Computed values

compound & space group & case & functional & remark & result \\
\hline
HfGaAl & Imma & - & optB86b-vdW & - & density of states within about 0.2 eV of the Fermi level 0.324 states/eV per atom \\
InCuAuZr & F-43m & - & BEEF-vdW & - & lowest optical phonon at the zone centre (negative if imaginary) 103.8 cm⁻¹ \\
AlCoRuHf & F-43m & - & DFT (LDA) & - & bulk modulus 217 GPa \\
Cd3MgSe3Te & P3m1 & - & DFT-PBEsol & - & volume 29.3 Å³/atom \\
Zr2HfC3 & P3m1 & +1.6% biaxial strain in the (0001) plane, other dimensions held & SevenNet-l3i5 (machine-learned potential) & - & lowest optical phonon at the zone centre (negative if imaginary) 78.79 cm⁻¹ \\
F & R-3m & at 4 GPa & rVV10 & doubtful: two programs disagree under rVV10 & volume 11.2 Å³/atom \\
Mg2SrCs2S4 & C2/m & -0.8% biaxial strain in the (001) plane & DFT-HSE06 & - & calculated band gap 3.77 eV \\
CrBaF6 & R-3m & at 4 GPa & DFT-r2SCAN & without LO-TO splitting & top optical phonon 640 cm-1 \\